## Li3Pt2P (space group I4_1/amd, No. 141)
DFT-r2SCAN results
states at the Fermi level: 0.22 per eV per atom

## C3H7MnNO7 (space group P2_12_12_1, No. 19)
r2SCAN+U+rVV10 results
Neel temperature: 12 K
mean field temperature: 17 K
Curie Weiss temperature: -17 K
magnon bandwidth: 1.7 meV
fastest magnon speed: 1.0 km/s
slowest magnon speed: 0.72 km/s